- MoN$_{2}$Zr (P$\bar{3}$m1, no. 164), uniaxially strained by -1% along [0001]: GGA-PBEsol lattice parameter a 2.946 angstrom, c 5.752 angstrom, crystallographic density D$_{x}$ 8.266 g/cc, ⟨d$_{NN}$⟩ 2.202 angstrom, minimum first-shell distance around Zr 2.280 angstrom, maximum first-shell bond length around zirconium 2.280 angstrom
- Ca2TiVO6 (P4/mmm): GGA-PBE (remark: doubtful) density of states at the Fermi level 0.273 states/eV per atom, maximum site-projected spin moment 0.484 μ_B